Computed values

Within HSE06, a Cr dopant on a Hf site in monoclinic hafnia (space group P2₁/c, #14) (charge +2, spin 1, about C1 symmetry, nucleus: O with 1 Cr at 1.65 Å and 2 Hf at 2.30 to 2.81 Å, 1.65 Å from the atom with the most spin) (remark: a lower, rearranged state exists) is found to have an atomic p spin population ρ_p (PAW sphere) of -0.096 electrons.
Within r2SCAN+rVV10, an N atom (in C12H34HfN4; bonded to H, 2 C and Hf; donating an H bond to O; N-C 1.48 to 1.49 Å, N-Hf 2.41 Å) of reacted Hf(NEtMe)4 (turned into C12H34HfN4 (with H2 from the slab, on O)) on α-cristobalite SiO2(101) with 4.9 single silanols per nm² (coverage 0.61 per nm²) (remark: other products may be lower) is found to have a bond distance R(N–H) of 1.02 Å, a donated H-bond length (H···O) of 1.99 Å and a vertical offset Δz from the highest non-H atom of the pre-adsorption surface of 1.6 Å.
Within r2SCAN+rVV10 on r2SCAN geometries, an extra Mo atom in amorphous GeO2 (Fermi level at mid-gap) (remark: not checked against measurements; a learned potential made the glass; a higher charge may be more stable) is found to have an energetically favored charge state of 1 e.
Within LC-ωPBE-D3(BJ)/SMD//B3LYP-D4, the aqueous cleavage of the Si-O bond of Si(OSiH3)(OH)2-OSiH3 (a cluster model of SiO2) by H2SO4 (3 further explicit waters, etchant at 1 mol/L, its parts already together, associative path) (remark: this method missed its lab check) is found to have a ΔG‡ at 25 °C (maximum rise in G from the reactants or any prior minimum) of 72.1 kJ/mol and a lg(k/s⁻¹) per bond from Eyring theory at 25 °C and c(preassociated etchant) = 1 mol/L of 0.2.
Within r2SCAN+rVV10//rev-vdW-DF2, an adlayer of CH₃O on the Al termination of Al₃Ta(110) (periodic surface cell of 1.4 square nanometres) (remark: not checked against measurements; the surface itself rearranges; lies above a mixture of thinner and denser layers in rev-vdW-DF2) is found to have an adlayer formation energy per adsorbate at 12.2 nm⁻², from CH₄(g), H₂O(g) and H₂(g) of 0.12 eV.
Within r2SCAN, a pair made of a Mg dopant on a Ga site and a H interstitial in wurtzite gallium nitride (space group P6₃mc, #186) (charge 0, Cs symmetry, local vibrational mode: the highest of 4, mainly a stretch of N-H) is found to have a ν_harm of 3315 cm^-1, an ω_harm (defect H → D) of 2420 cm^-1 and a ν̃_harm (¹⁴N → ¹⁵N at an N 1.03 Å from the defect H) of 3307 cm^-1.
Within HSE06-D3(BJ)//r2SCAN+rVV10, the reaction Hf(OCH3)4* → Hf vacancy + Hf(OCH3)4(g) at a top Hf atom (originally bonded to already come out onto the surface, 6.3 Å from its site, and has 6 F) on fluorinated (-111) facet of m-HfO₂ carrying 18.3 F per square nanometre (rebuilt surface, 1.31 nm² simulation cell) (remark: not checked against measurements; includes a rearrangement of the surface; the surface has many rebuilt forms, and lower ones may exist; the surface is metastable, as it has a lower form) is found to have a desorption energy of the etching product of 3.78 eV.
Within CCSD(T)//PBE0-D3(BJ), the gas-phase reaction LaF → La + F (remark: not checked against measurements; spin-orbit coupling is treated only roughly; a ground state's spin is unsure) is found to have an enthalpy of bond dissociation at 298 K of 643.9 kJ/mol.
Within rev-vdW-DF2//r2SCAN+rVV10, the etch step (*Si)SiF3 + HF(g) + NH3(g) → *SiH + NH3(g) + SiF4(g) (HF breaking the last Si-Si back bond, with NH3 as the proton's relay; once the site has reacted with 2 HF) on slab of Si(110) whose top-layer atoms are each capped with one H (lateral cell size: 1.25 nm²) (remark: not checked against measurements) is found to have a co-adsorption energy of the two reactant molecules (negative if bound) of -0.92 eV.
Within r2SCAN+rVV10, SnCl4 adsorbed on amorphous Si3N4 with 4.3 NH2 and 4.3 NH per nm² (1.16 nm² cell) (remark: one patch of a glass that a learned potential made; the slab has a lower form) is found to have a d_min(Sn_molecule–N_surface) of 2.27 Å, a d_min(Cl_molecule–H_surface) of 2.48 Å, a relative lengthening of the molecule's most elongated Sn-Cl bond upon adsorption of 6 % and a Q_Bader(adsorbate) of -0.33 e.
Within PBE0-D3(BJ) on r2SCAN+rVV10 geometries, one triplet O2 molecule in amorphous SiBCN with 8% H (modelled as Si28B24N54C8H10) (at one cell's bottleneck, in a ring of 5 Si, 4 B, 1 C and 8 N atoms, centred 1.67 Å from the nearest atom of the undisturbed glass, closest contact O to H 1.85 Å) (remark: not checked against measurements; the glass is a bond-switching model; the search can miss sites where the gas takes an electron or reacts; for the intact gas, which may also react with the glass; another electronic state may be lower) is found to have an activation energy for permeation, from the gas phase to the top of the easiest path through the glass of 0.54 eV and a diffusion energy barrier ΔE_diff (top of the easiest pathway through the glass, with the lowest-energy site as zero) of 0.79 eV.
Within r2SCAN + spin-orbit coupling + Boltzmann transport with a constant mean free path, YOsB₄ (space group Pbam, #55) (r²SCAN geometry, c < a < b setting) (remark: the same calculation in r2SCAN missed its lab check) is found to have a low-field ordinary Hall constant at 295 K for a field applied along the a direction (positive if hole-like) of -8.08 ×10⁻¹⁰ m³/C, an ordinary Hall coefficient R_0 at 295 K in a weak field parallel to b (negative for electron-like carriers) of -8.70 ×10⁻¹⁰ m³/C, a low-field ordinary Hall coeff. (295 K, B ∥ c, n-type negative) of -9.58 ×10⁻¹⁰ m³/C and an orientationally averaged weak-field ordinary Hall coefficient at 295 K of -8.79 ×10⁻¹⁰ m³/C.
Within r2SCAN+rVV10, Mg-doped antipolar orthorhombic Pbca Hf₀.₅Zr₀.₅O₂ with 3.12% Mg on the cation sites and 1.56% charge-compensating O vacancies on the O sites (epitaxially strained to the (111) plane of the polar phase at -2% biaxial strain, in its own lowest-energy orientation, single Zr₁₆Hf₁₅MgO₆₃ SQS) is found to have an ECN of O of 3.4 and an average bond length l_av of O of 2.124 Å.
Within rev-vdW-DF2//r2SCAN+rVV10, AlN(10-10) with one NH₂ on each top Al and one H on each top N, with adsorbed HfCl₄ (molecularly adsorbed at 1.08 per nm²) (remark: not checked against measurements) is found to have a binding energy to the surface (negative if bound) of -1.87 eV.
Within transition-state theory on optB88-vdW//r2SCAN+rVV10 (no better than guessing on published processes), the initial uptake of tetrakis(dimethylamido)hafnium after the inhibitor trichloro(propyl)silane (100 Pa; a full layer wherever it stays) on bare W(110) vs. amorphous Si₃N₄, NH₂ and NH densities 4.3 and 4.3 nm⁻² (partial pressure of the precursor: 10 Pa) (remark: r2SCAN+rVV10 missed its lab check on sticking probabilities; first steps on ideal surfaces, not a film's selectivity; one patch of a glass that a learned potential made; the slab has a lower form; this approach missed its lab check on selectivity; uptake on Si3N4 is rough; uptake on W(110) is rough) is found to have a log10 uptake rate on W(110) minus log10 uptake rate on Si₃N₄ at 150 °C of 28.6.
Al(iPr-amd)(C2H5)2 adsorbed on Al/Co-terminated CoAl(110) (iPr-amd: N,N'-diisopropylacetamidinate) was studied in r2SCAN+rVV10//rev-vdW-DF2 (remark: the same calculation in rev-vdW-DF2 missed its lab check; some starts fell apart, so it may be short-lived; the slab's lower magnetic state isn't used), where its ΔE_ads (negative for stable adsorption) equals -1.67 eV and its E_form using solid Al and CH₄, NH₃ and H₂ gases as references equals 7.73 eV.
The reaction O-H* + MoO2Br2 → O-MoOBr2(OH)* on Cu2O(100) with 5.6 bridging OH per nm² (a model of copper's native oxide) (1.43 nm² cell, gas at 10 Pa) was studied in transition-state theory on HSE06-D3(BJ)//r2SCAN+rVV10 (remark: r2SCAN+rVV10 missed its lab check on sticking probabilities; an electron probably moves on adsorption; with estimated vibrations), where its base-10 logarithm of the unimolecular rate constant from the adsorbed state in s⁻¹ at 250 °C equals 0.7.
Ag_i in amorphous Ta₅₀Si₂₀N₃₀ (relaxed from the largest voids, site-averaged) was studied in PBEsol on r2SCAN geometries (remark: the same calculation in r2SCAN missed its lab check; a learned potential made the glass; the glass settled further at some sites; single hops understate the barrier to diffusion), where its lowest barrier for a single hop equals 2.01 eV and its solution energy at the saddle point of the lowest-barrier hop, relative to bulk Ag equals 3.03 eV.
Within ωB97M-V//ωB97X-D3(BJ), the gas-phase dissociation RhCp(C2Me2) → RhCp + MeC≡CMe (C2Me2: 2-butyne) (remark: not checked against measurements) is found to have an energy required to break the bond at T = 0 K of 2.29 eV.
Within ωB97M-V/SMD//B3LYP-D4 with 12 explicit outer waters plus a DLPNO-CCSD(T) correction found without them, the solution-phase binding step Cl⁻ + [PtCl₃(H₂O)]⁻ ⇄ [PtCl₄]²⁻ + H₂O (solvent: water) (remark: the same calculation in ωB97M-V/SMD missed its lab check; the method's mean absolute error on like measurements is 2.3 log units) is found to have a log10 of the complex formation constant at 25 °C of 0.2.
A Pd dopant on a La site in hexagonal lanthana (optimal growth conditions for doping, Pd at -0.51 eV and La at -7.53 eV on a chemical-potential scale where the pure elements are 0) was studied in r2SCAN with HSE06 band edges (remark: not checked against measurements), where its formation energy (charge +3, Fermi level at VBM) equals -1.10 eV, its formation energy (charge +2, Fermi level at VBM) equals -0.28 eV, its formation energy (charge +1, Fermi level at VBM) equals 0.57 eV, its formation energy (charge 0, Fermi level at VBM) equals 2.19 eV, its formation energy (charge -1, Fermi level at VBM) equals 3.55 eV and its formation energy (charge -2, Fermi level at VBM) equals 6.99 eV.
Within PBE0-D3(BJ)//ωB97X-D3(BJ), the gas-phase dissociative ionization e⁻ + Ga(EtCp) → Ga⁺ + EtCp + 2 e⁻ (remark: not checked against measurements) is found to have a thermochemical threshold E_th(0 K) of 9.53 eV.
A Ga atom (bonded to 4 O; 3.45 Å from the defect) at an O vacancy holding one H (charge -1; as H on metal; the missing O was bonded to 3 Ga; nearest metals Ga at 1.1 Å, Ga at 1.6 Å, Ga at 2.5 Å, Ga at 3.1 Å and Ga at 3.4 Å) in amorphous Ga2O3 was studied in r2SCAN (remark: such values missed their lab check; a learned potential made the glass; metals trap two of the electrons, and in HSE06 such forms are almost never as stable as charge +1), where its C_Q (e²qQ/h) of ⁷¹Ga equals 26.4 MHz and its EFG tensor asymmetry equals 0.84.
Within r2SCAN+rVV10, an O atom (bonded to S, and to Ir of the surface; one of 2 alike) of intact adsorbed SO2 on (111) surface of iridium with 25% of its fcc hollows occupied by oxygen in a 2×2 superstructure (coverage = 0.98/nm2) (remark: a bond of the surface opens) is found to have a bond distance R(O–S) of 1.54 Å, an interatomic distance of the O-Ir bond (adsorbate to substrate) of 2.08 Å and a vertical offset Δz from the highest non-H atom of the pre-adsorption surface of 0.8 Å.